* YLa2Al2 (Cmmm, No. 65): DFT-PBEsol min. optical phonon freq. at Γ (imag. as negative) 76.24 cm^-1